Computed values

At the DD-RSH-CAM level, Sn on Si's site in alpha-Si3N4 [P31c] (on the 6c site with 4 N neighbours at a mean 1.74 Å) (remark: this charge state isn't settled) shows a minimum Sn–N interatomic distance in charge state -4 of 2.09 Å and an off-centre displacement of the Sn atom at charge -4 of 0.50 Å.